Compound; Space group; Case; Functional; Remark; DOS within ~0.4 eV of EF [states/eV per atom]
RuPt7Al8; Pm-3m; -; hybrid DFT (HSE06); doubtful; 0.289
ordered Sc3In0.25Al0.75; P4/mmm; Tl on the Al site (site 2 of 2), substituted fraction x = 1/6; DFT-PBEsol; -; 1.334